Simulation summary

At the DFT (LDA) level, NiAl2 in Fm-3m shows an atomic volume of 14.5 Å^3/atom.

At the DFT-PBEsol level, RbLiZnS2 in C2/c (ε_biax = +4.5% in the (100) plane, all other strains zero) shows a static relative permittivity of 12.0.

At the PET-OMat-S (machine-learned potential) level, YCuSi in P4/nmm shows a lowest ω_opt(Γ) (< 0 if imaginary) of 113.2 cm-1.

According to DFT-r2SCAN, Sc3ZrN4 in Cmmm has a bulk resistivity at room temperature of 11.2 μΩ·cm.

At the DFT-r2SCAN level, YSi2TaO8 in I-4m2 shows a formation energy per atom of -3.22 eV per atom.

At the DFT-HSE06 level, aluminum monotelluride (AlTe) in Fm-3m (uniaxial strain ∥ [001]: -0.75%) shows a theoretical band gap Eg of 0.00 eV.

According to DFT-PBEsol, AgPdAu6 in I4/mmm (remark: without LO-TO splitting) has an ω_max(Γ) of 174 cm-1.

According to DFT (LDA), β-Ga2O3 in C2/m (+2% biaxial strain in the (001) plane, other dimensions held) has a total energy per atom referenced to zero strain of 10.46 meV/atom and an avg. in-plane stress (+ = tension) of 7.827 GPa.

According to SevenNet-l3i5 (machine-learned potential), HfV2N in P4/nmm has an atomic volume of 13.1 Å^3/atom.

At the PET-OMat-S (machine-learned potential) level, NiSi in P63/mmc shows a ΔE relative to Pnma of 438.2 meV/atom.

According to G0W0+BSE, pyrite-type SiN2 has an Eb (lowest direct exciton) of 0.475 eV and a refractive index n at 589 nm with electron-hole interaction of 2.257.

According to DFT-PBEsol, KSrTlCl6 in P312 has a GH of 4.90 GPa, an isotropic Young's modulus in the Voigt–Reuss–Hill (VRH) scheme of 13.05 GPa, an elastic stiffness coefficient c11 of 26.59 GPa, an elastic stiffness coefficient c12 of 16.56 GPa and an elastic stiffness coefficient c13 of 9.02 GPa.

According to DD-RSH-CAM, MgScNO in Pmma has a theoretical band gap Eg of 3.98 eV.

According to DFT-r2SCAN, CaCdCu4O6 in Pmm2 (under biaxial strain of -3% in the (100) plane) has a DOS within ~0.4 eV of EF of 0.285 states/eV per atom, a total energy per atom referenced to zero strain of 7.769 meV/atom and an avg. in-plane stress (+ = tension) of -3.571 GPa.

According to DFT-r2SCAN, magnesium boron nitride (Mg3BN3) in P4/mmm (remark: doubtful: two programs disagree under PBEsol) has a lattice thermal conductivity κL along c at 300 K of 13.65 W/(m K).

At the r²SCAN+D3(BJ)-ATM level, Ba2Ir2Zn in Immm shows an atomic volume of 24.7 Å^3/atom.

According to DFT-PBEsol, InGa2P3 in P3m1 (under biaxial strain of -0.8% in the (0001) plane) has an atomic volume of 21.5 Å^3/atom.

At the DFT-r2SCAN level, PbZn3S3Te in P3m1 shows a me* of 0.84 m₀.

At the DFT-r2SCAN level, Cu2MoBr6 in R-3 (under biaxial strain of -2.4% in the (0001) plane) shows a DOS within ~0.2 eV of EF of 0.522 states/eV per atom, an electron spin polarization in an energy window around EF of 98.06 % and a maximum local spin moment of 1.976 μ_B.

According to PET-OMAD-S (machine-learned potential), CsF2 in I4/mmm (+5.4% [110]/[001] shear strain) has a lowest ω_opt(Γ) (< 0 if imaginary) of 115.3 cm-1.

At the DFT-HSE06 level, Ba3InN in Pm-3m shows a DOS within ~0.4 eV of EF of 1.004 states/eV per atom and a maximum zone-centre phonon frequency ω_max of the modelled cell of 265.9 cm-1.

At the PBEsol+DMFT level, ZrMn3CoCu in R3m shows a maximum dynamically screened moment of a d shell in the paramagnetic state of 0.885 μ_B, a largest instantaneous d-shell magnetic moment of 2.215 μ_B and a QP mass enhancement of 1.916.

At the PBEsol+DMFT level, ScRhZnAu in Pmmm shows a maximum dynamically screened moment of a d shell in the paramagnetic state of 0.014 μ_B, a largest instantaneous d-shell magnetic moment of 1.129 μ_B and a QP mass enhancement of 1.025.

At the DFT-HSE06 level, ZrCoZn in Cmcm (uniaxial strain ∥ [001]: -0.8%) shows an atomic volume of 15.1 Å^3/atom.